U₃Hf₄P₈ (R3̄m, #166) by r2SCAN → ρ 8.86 g/cc, decomposition energy ΔE_d (compound minus competing phases) 38 meV atom⁻¹, cohesive energy 5.90 eV per atom, total DOS at the Fermi energy 0.50 per eV per atom
GdY17Ga6O36 (Cm) by r2SCAN → ρ 5.55 g/cc, decomposition energy ΔE_d (compound minus competing phases) 2 meV atom⁻¹, cohesive energy 6.67 eV per atom
Ti11IrO24 (C2) by r²SCAN+U → ρ 4.41 g/cc
SrBe2P2 (I4/mmm) by r²SCAN+rVV10 → ρ 3.33 g/cc, decomposition energy ΔE_d (compound minus competing phases) -126 meV atom⁻¹, cohesive energy 4.21 eV per atom
Sn₂Nb₂Se₄Cl₃ (R3, #146) by optB86b-vdW → ρ 4.82 g/cc, decomposition energy ΔE_d (compound minus competing phases) 51 meV atom⁻¹, total DOS at the Fermi energy 0.29 per eV per atom
CoBeP (Pnma) by r2SCAN → ρ 5.04 g/cc, cohesive energy 4.38 eV per atom, total DOS at the Fermi energy 0.415 per eV per atom
KSr₃Nb₈O₁₆ (P2₁/m, #11), spin polarization neglected by r2SCAN → ρ 5.64 g/cc, cohesive energy 6.50 eV per atom, total DOS at the Fermi energy 0.077 per eV per atom
BaPdSi (P2₁3, #198) by r2SCAN → ρ 6.00 g/cc, decomposition energy ΔE_d (compound minus competing phases) -111 meV atom⁻¹, cohesive energy 4.41 eV per atom, total DOS at the Fermi energy 0.22 per eV per atom
Ba2La4O3N3 (P-3m1) by r²SCAN+rVV10 → ρ 6.75 g/cc, cohesive energy 5.99 eV per atom, total DOS at the Fermi energy 0.175 per eV per atom
Sr₂CuVO₆ (Fm3̄m, #225) by r2SCAN → ρ 5.65 g/cc, decomposition energy ΔE_d (compound minus competing phases) 143 meV atom⁻¹, cohesive energy 5.32 eV per atom
Zr₃₀In₄BCBi₁₈ (Pmc2₁, #26) by r2SCAN → ρ 9.52 g/cc, decomposition energy ΔE_d (compound minus competing phases) 29 meV atom⁻¹, cohesive energy 4.85 eV per atom, total DOS at the Fermi energy 0.45 per eV per atom
Mn₅Rh₄Au₄Si (Cmmm, #65) by r2SCAN → ρ 11.98 g/cc, decomposition energy ΔE_d (compound minus competing phases) 15 meV atom⁻¹, cohesive energy 4.49 eV per atom, total DOS at the Fermi energy 0.29 per eV per atom
SnGeTe₂ (Pmn2₁, #31) by optB86b-vdW → ρ 6.23 g/cc, decomposition energy ΔE_d (compound minus competing phases) 44 meV atom⁻¹
HfTi₅Bi₂ (P4/mmm, #123) by r2SCAN → ρ 8.87 g/cc, decomposition energy ΔE_d (compound minus competing phases) 71 meV atom⁻¹, cohesive energy 4.41 eV per atom, total DOS at the Fermi energy 0.80 per eV per atom
CrSn₂O₄(PO₄)₂ (Pbcn, #60) by r²SCAN+rVV10 → ρ 3.88 g/cc, decomposition energy ΔE_d (compound minus competing phases) 12 meV atom⁻¹, cohesive energy 5.13 eV per atom
Ba₂Ti₃TaAs₄O₂ (Cmmm, #65) by PBEsol → ρ 6.57 g/cc, decomposition energy ΔE_d (compound minus competing phases) 47 meV atom⁻¹, total DOS at the Fermi energy 0.58 per eV per atom